Computed values

crystal & space group & theory & remark & energy of formation [eV/atom] \\
\hline
Ca$_{2}$AgPtIn$_{4}$ & Amm2 & optB88-vdW & doubtful: it includes the strain energy of another functional's geometry & -0.52 \\
La$_{2}$S$_{2}$Se & Immm & optB88-vdW & - & -2.26 \\
YHfPt$_{4}$Ge$_{2}$ & P$\bar{6}$m2 & BEEF-vdW & - & -0.86 \\
Ag3AuTe2 & R32, No. 155 & DFT-LDA & doubtful: it includes the strain energy of another functional's geometry & 0.16 \\
HfAlSi & P3$_{2}$12 & DFT (PBEsol) & - & -0.34 \\
C$_{2}$Si$_{3}$ & Cm & r2SCAN meta-GGA & - & 0.54 \\
CuGaSn & Fmmm & HSE06 hybrid DFT & - & 0.04 \\
CaMg$_{2}$PAs & P3m1 & DFT-LDA & - & -1.00 \\
MgLu$_{2}$RhO$_{6}$ & R$\bar{3}$ & HSE06 hybrid DFT & - & -2.55 \\
SrGaAlTe$_{2}$S$_{2}$ & Pnc2 & r²SCAN+D3(BJ)-ATM & - & -1.22 \\
RbKPdBr3Cl & Pm & DFT (PBEsol) & - & -1.32 \\
CuWS$_{4}$ & P2/c & DFT (PBEsol) & - & -0.29 \\